Calculated properties

Compound, Theory, HSE06 adsorption energy of CO [eV]
(100)-oriented A15 Mo3Ge surface, the study of adsorption in HSE06 (starting from r²SCAN's structures), -1.833